Simulation summary

orthorhombic Pt3PdNi4 (space group Pmm2)
functional: r²SCAN
calculated VBM–CBM gap: 0.00 eV

rhombohedral Si2Ge3 (space group R3m)
functional: r²SCAN
average volume per atom: 21.6 Å³ per atom

rhombohedral CaMgPH (space group R-3m), +1% biaxial strain parallel to (0001)
functional: GGA-PBEsol
average volume per atom: 18.3 Å³ per atom

BeCdSi2As4 (space group I-4)
functional: SCAN
remark: doubtful
CBM effective mass: 0.25 m₀

monoclinic Ta3SBr7 (space group Cm), under uniaxial strain of +3% in the [010] direction, other dimensions fixed
functional: r²SCAN+D3(BJ)
optical transition energy (median): 5.321 eV
E(ε) − E(0): 7.152 meV atom⁻¹
uniaxial normal stress (compression negative): 3.016 GPa

NaNbWO6 (space group P-421m), +1% biaxial strain in the (001) plane
functional: r²SCAN
remark: doubtful
CBM effective mass: 0.90 m₀

orthorhombic Ti5Nb (space group Amm2)
functional: SevenNet-0 (machine-learned potential)
remark: doubtful
minimum optical phonon frequency ω_min at the Γ point (imaginary modes negative): 49.88 1/cm

hexagonal Hf5Al4 (space group P63/mcm)
functional: optB88-vdW
remark: doubtful: it includes the strain energy of another functional's geometry
E_f: -0.39 eV atom⁻¹

Sr2FeNbO6 (space group C2/m), +1.2% uniaxial strain along [010]
functional: r²SCAN+rVV10
remark: not the ground state
largest single-site spin moment (m_max): 4.058 Bohr magnetons
E(ε) − E(0): 1.354 meV atom⁻¹
uniaxial normal stress (compression negative): 2.886 GPa

orthorhombic NiOBr (space group Pmmn), lattice fixed to that of TiOBr
functional: r²SCAN+rVV10
near-Fermi-level density of states (DOS, window half-width ≈ 0.2 eV): 0.433 states/eV per atom
near-E_F spin polarization: 98.03 %
G_H: 18.25 GPa
Young's modulus E in the Hill approximation: 42.35 GPa
largest single-site spin moment (m_max): 1.081 Bohr magnetons
isotropic Poisson ratio (VRH): 0.160

Ca2RhO4 (space group I4/mmm)
functional: GGA-PBEsol
near-Fermi-level density of states (DOS, window half-width ≈ 0.2 eV): 0.444 states/eV per atom
near-E_F spin polarization: -28.26 %
largest single-site spin moment (m_max): 0.626 Bohr magnetons

hexagonal Cu3Al (space group P63/mmc), -2.25% biaxial strain parallel to (10-10)
functional: r²SCAN-L
near-Fermi-level density of states (DOS, window half-width ≈ 0.2 eV): 0.307 states/eV per atom